Calculated properties

TiN(111) with a mixed O/OH termination (O:OH = 2:1) filling all sites of the next N layer, surface O atom (bonded to 3 Ti, and to Zn of the adsorbate; 0.1 Å below the adsorbate-free surface's top heavy atom; one of 3 alike) beside the adsorbed product of the step O-H* + ZnEt2 → O-ZnEt* + C2H6, adsorbed at a surface density of 1.08 × 10¹⁴ per cm² by r2SCAN ΔSCF on r2SCAN+rVV10 geometries (remark: its lab check passed, but had no case like this; an idealized termination; the product may have lower forms) → O 1s binding energy (referenced to the Fermi level, calibrated to one measured line) 530.36 eV
Ni(CH$_2$CHCH$_2$)$_2$ on the Ni-terminated (100) surface of δ-Ni$_2$Si (axes b < a < c) bearing 2.9 CH$_2$CHCH$_2$ species per nm², supercell area of 1.05 nm² by r2SCAN+rVV10//rev-vdW-DF2 (remark: the same calculation in rev-vdW-DF2 missed its lab check on clean surfaces) → binding energy to the surface (negative if bound) -1.01 eV, adsorption energy penalty vs. the clean surface (positive = weaker binding) 2.35 eV
Ga replacing Si near the interface of Si$_3$N$_4$ on the polar Al$_{0.25}$Ga$_{0.75}$N surfaces, 4.0 Å into amorphous Si$_3$N$_4$ from interface 1 (metal-polar Al$_{0.25}$Ga$_{0.75}$N(0001)/Si$_3$N$_4$), site bonded to 4 N by TASK (remark: one site in one model; one charge is only metastable; the glass itself may hold the carrier; the same calculation in HSE06 missed its lab check) → thermodynamic charge-state transition energy (0/-1) from the valence band top of Al$_{0.25}$Ga$_{0.75}$N 0.55 eV
surface reaction HCl(a) → Cl(a) + H(a) over Si-terminated NbSi$_2$(10$\bar{1}$2) precovered by Cl at 9.1 per nm², supercell area of 1.53 nm² by r2SCAN+rVV10//rev-vdW-DF2 (remark: the same calculation in rev-vdW-DF2 missed its lab check on clean surfaces' barriers; the surface itself rearranges; the layer rearranges into a lower form than its reference; the layer has a lower arrangement that the search missed; counts from the reactant's rearranged layer; the search may have missed a lower arrangement of the layer; may include a further rebuilding of the surface) → activation barrier relative to the adsorbed reactant 0.91 eV
α-cristobalite SiO$_2$(101) slab bearing 4.9 single silanols (≡Si-OH) per square nanometer of surface, band of the skeletal bend at CH bonded to two C and Ru (mixed with the bend of CH bonded to two C and Ru; skeletal bend at Ru bonded to five C and two O; the higher in wavenumber of 2 such; one mode per cell) at the reacting site before the step O-Ru(C5H5)* + HCOOH → O-Ru(O2CH)* + CpH (earlier: RuCp2 binds at O-H and loses Cp as CpH), 1.6 nm² surface cell by r2SCAN+rVV10 (remark: not checked against measurements) → infrared intensity per cell for polarization perpendicular to the surface 1.9 km/mol
amorphous gallium zinc oxide with an atomic Ga:Zn ratio of 1:5, O atom (bonded to 2 Ga and 1 Zn at 1.82 to 2.05 Å), pristine, quenched model 4 by LAK on r2SCAN geometries (remark: such values missed their lab check; a learned potential made the glass) → ¹⁷O quadrupole coupling C_Q (eQV_zz/h) 4.95 MHz
amorphous form of InGaZnO$_4$, Zn atom (neighbours O at 1.93, 1.96, 1.99 and 2.04 Å; nearest metal Ga at 2.97 Å; 2.04 Å from the defect) at an O vacancy (charge +2; the missing O was bonded to 1 In and 2 Zn; nearest metals Zn at 2.0 Å, In at 2.2 Å, Zn at 2.4 Å, Ga at 2.7 Å and Ga at 2.7 Å) by HSE06 ΔSCF on r2SCAN geometries (remark: not checked against measurements; a learned potential made the glass; without the cell's charged background, about 0.2 eV higher per unit of positive charge) → Zn 2p BE shift vs. mean Zn BE of the defect-free film 0.00 eV
HfZrO4 (Pc), C on O's site next to W on Hf's site, polar orthorhombic phase, Hf and Zr in alternate (001) planes, charge 0, on the O site with 2 Hf at 2.04 to 2.13 Å and 1 Zr at 2.17 Å by DFT-r2SCAN → net Bader charge of one zirconium atom located 3.4 Å from the centre of the defect 2.67 e, net Bader charge of one oxygen atom located 3.5 Å from the centre of the defect -1.32 e, net Bader charge of one oxygen atom located 3.6 Å from the centre of the defect -1.34 e
the reaction SiH2I2* → SiHI2* + H* on Si-terminated MnP-type RhSi(011) (axes b < a < c) precovered with 4.4 PF3 per nm², 1.58 nm² cell by RPBE//rev-vdW-DF2 (remark: it binds differently on the clean surface; the clean surface's value is doubtful) → transition-state energy relative to that on the clean surface, both referenced to the gas phase 2.14 eV
OH-covered monoclinic HfO$_2$($\bar{1}$11) (2.3 terminal OH nm⁻², 2.3 bridging OH nm⁻²), band of the Hf-O stretch of OH bonded to Hf (one mode per cell) at the reacting site before the step O-H* + MoOCl4 → O-MoOCl3* + HCl, 1.3 nm² surface cell by DFT-PBEsol (remark: such values missed their lab check in r2SCAN+rVV10; other bonds also changed, which the equation doesn't show; less sure, as it couples to atoms that were held) → harmonic vibrational frequency 513 cm⁻¹
amorphous 1:3:6 indium-gallium-zinc oxide, O atom (of a hydroxyl; neighbours Zn at 1.96 Å (which has 4 O), Zn at 2.00 Å (4 O), Zn at 2.21 Å (4 O); H at 0.979 Å; 0.98 Å from the defect) at interstitial H (charge +1; as a hydroxyl; nearest metals Zn at 2.4 Å, Zn at 2.4 Å, Zn at 2.6 Å, Ga at 2.8 Å and Zn at 2.8 Å), 1 eV broadening, energies calibrated against the measured ZnO peak by LAK with a full core hole on r2SCAN geometries (remark: such values missed their lab check; a learned potential made the glass; includes a lasting rearrangement of the glass) → oxygen K-edge photoabsorption onset (defined by σ reaching 0.25 Mb) 534.07 eV, O K-edge absorption centroid position in the 528–548 eV window 539.31 eV, X-ray energy at which the O K-edge absorption has its only peak 537.0 eV
W on Ga's site with added H near the interface of amorphous Al2O3 on β-Ga2O3(-201), 7.0 Å into β-Ga$_2$O$_3$ from interface 1 by DFT-HSE06 (remark: one site in one model; the passivant doesn't stay bonded at the defect; its depth differs with its charge; not checked against measurements) → binding energy (positive if bound) relative to interstitial H 4.3 Å into the β-Ga2O3 (Fermi level at the VBM of β-Ga2O3) -1.01 eV, binding energy (positive if bound) relative to interstitial H 4.3 Å into the β-Ga2O3 (Fermi level at the CBM of β-Ga2O3) 0.09 eV
amorphous LaAlO$_3$ network, reaction Al-O + HF → Al-F + H-O of one molecule with one Al-O bond, for cleavage of one typical Al–O bond of length 1.79 Å, Al center bound to 4 O, departing O bound to 2 Al and 1 La, angles at O of 93° and 126° to the bond by PBE0-D3(BJ) on r2SCAN+rVV10 geometries (remark: the same calculation in r2SCAN+rVV10 missed its lab check on reaction energies; a learned potential made the glass; other bonds change too; the search is unsure in glasses with a metal; the molecule falls apart with no barrier; the attacked bond doesn't fully break; includes a lasting rearrangement of the glass) → ΔE$_r$ with respect to the isolated gas molecule and the empty glass host (exothermic if < 0) -0.56 eV
amorphous W$_{39}$Si$_{23}$N$_{38}$ with one added Hf atom, geometry-optimized from the largest cavities, site average by RPBE on r2SCAN geometries (remark: the same calculation in r2SCAN missed its lab check; a learned potential made the glass; the glass settled further at some sites; other atoms move most in some hops; some hops don't start from their lowest state; single hops understate the barrier to diffusion) → lowest single-hop migration barrier 1.77 eV
adsorbate-free GaSb(110), etch step (*Br)(*Sb)GaBr2 → the surface without it + GaBr3(g) (GaBr3 leaving; once the site has reacted with 3 Br2), 1.58 nm² supercell by rev-vdW-DF2//r2SCAN+rVV10 (remark: not checked against measurements; other bonds change too) → E$_{rxn}$ to the isolated products 0.54 eV
bare NiAl(110), ordered monolayer of the phosphonic acid C8H19O3P (R-PO(OH)2 → RPO3* + H2, R = octyl), 3.46 molecules per nm², 2 per cell by rev-vdW-DF2 (remark: this kind of calculation missed its lab check; the molecules pull a cation off the surface, and may etch it) → z$_{max}$(molecules) − z$_{max}$(uncoated surface), excluding H atoms 9.8 angstrom